Task: estimate the DFT-LDA result for Ruddlesden-Popper Sr4Hf3O10 (stress-free) (remark: not checked against measurements; the Ruddlesden-Popper cell can't hold tilts that may lower it).
Answer: energy relative to 3 perovskite SrHfO3 + 1 rock-salt SrO 118.2 meV per formula unit